DFT results

The (100) surface of PdNiGe2 (space group Pmn21) (7.1 Å film) was studied in DFT (PBE), where its density of states within about 0.2 eV of the Fermi level equals 0.459 states/eV per atom.
B31 RhGe (100) (5.7 Å thick film) was studied in AM05 (remark: doubtful), where its density of states within about 0.2 eV of the Fermi level equals 0.637 states/eV per atom.